With harmonic transition-state theory on r2SCAN+rVV10//rev-vdW-DF2, we obtain for Mo(CH$_{3}$)Cl$_{2}$(a) → MoCl$_{2}$(a) + CH$_{3}$(a) on the molybdenum (110) surface (remark: the same calculation in rev-vdW-DF2 missed its lab check on barriers) a log10 of the forward rate constant in s⁻¹ (200 °C) of 12.3, a log10 of the forward rate constant in s⁻¹ (300 °C) of 12.4, a log10 of the forward rate constant in s⁻¹ (400 °C) of 12.4 and a log10 of the backward rate constant in s⁻¹ (300 °C, per site at unit coverages) of 6.2.
With harmonic transition-state theory on r2SCAN+rVV10//rev-vdW-DF2, we obtain for the reaction CH3C* → CH3* + C* on Rh(211) (remark: the same calculation in rev-vdW-DF2 missed its lab check on barriers; the slab's lower magnetic state isn't used) a log10 of the forward rate constant in s⁻¹ (200 °C) of 0.8, a log10 of the forward rate constant in s⁻¹ (300 °C) of 3.0, a log10 of the forward rate constant in s⁻¹ (400 °C) of 4.5 and a log10 of the backward rate constant in s⁻¹ (300 °C, per site at unit coverages) of 0.9.
With harmonic transition-state theory on RPBE//rev-vdW-DF2, we obtain for RuH(PF$_{2}$)(PF$_{3}$)$_{2}$(a) → RuH(PF$_{3}$)$_{2}$(a) + PF$_{2}$(a) on the ruthenium (0001) surface (remark: the saddle has no imaginary mode on a rigid slab; an earlier saddle may be higher) a log10 of the forward rate constant in s⁻¹ (200 °C) of 5.8, a log10 of the forward rate constant in s⁻¹ (300 °C) of 7.1 and a log10 of the forward rate constant in s⁻¹ (400 °C) of 8.0.